According to N12, TaNb5W4Mo2 in No. 107 has a volume per atom of 16.5 Å^3/atom. At the DFT-r2SCAN level, the (100) surface of PdNiGeSi in Pmn21 (10.0 Å film) shows a surface energy γ of 1.41 J m-2. At the DFT-r2SCAN level, TaW3Mo2N6 in No. 156 shows a DOS within ~0.4 eV of E_F of 0.643 states/eV per atom. According to HISS, Rb2CaBr4 (0 1 0) in No. 12 (slab thickness = 10.8 Å) has a computed energy gap of 5.30 eV. At the PET-OMat-S (machine-learned potential) level, a neutral Se interstitial in LiH3Se2O6 in P1 (72-atom cell, from the pure elements) shows a formation energy of 2.20 eV. At the DFT-PBEsol level, Ti2NiAl3 (10-10) in No. 194 (slab thickness = 4.4 Å) shows an electron work function of 4.11 eV. At the DFT-PBEsol level, a Sc_{In} center (site 1 of 2) in indium monoantimonide-IV in No. 63 (1 in every 12 substituted) shows a DOS within ~0.4 eV of E_F of 0.404 states/eV per atom. According to DFT-HSE06, InAlS2 in P-1 has a volume per atom of 25.7 Å^3/atom.